PtTaSi [P6_3mc, No. 186]
functional: HSE12
calculated band gap: 0.0 eV

Hf4AlN4 [I4/m, No. 87], pressure: 8 GPa
functional: HSE06
calculated band gap: 0.0 eV

GeSiCSn [Cc, No. 9]
functional: HISS
calculated band gap: 0.8 eV

Sr2AsBr [R-3m, No. 166], biaxially strained by +2.4% in the (0001) plane
functional: vdW-DF-cx
calculated band gap: 1.4 eV

gupeiite (Fe3Si), -2.4% strain along [001], no Poisson relaxation
functional: HISS
calculated band gap: 0.0 eV
experimental value: unstrained Fe3Si (Fm-3m): band gap 0 eV (metallic, no gap)

RbSiH2 [C2, No. 5], biaxially strained by +2% in the (100) plane
functional: HSE03
calculated band gap: 2.7 eV

ThNa2Sb2 [P-3m1, No. 164]
functional: PBEsol+D4+SOC
calculated band gap: 0.7 eV

CrCuO2 [Cmcm, No. 63]
functional: PBEsol
calculated band gap: 1.1 eV
experimental value: CrCuO2 (R-3m): band gap 3.2 eV

B7N4As3 [I-4m2, No. 119]
functional: HSEsol
calculated band gap: 0.7 eV

Lu2GaAl2N5 [I-4m2]
functional: HSE06
calculated band gap: 3.0 eV

Zn2Mg5O7 [I4/mmm, No. 139], pressure: 5 GPa
functional: TASK
calculated band gap: 4.5 eV

Ga6PtRhLa2 [Amm2, No. 38]
functional: optPBE-vdW
calculated band gap: 0.0 eV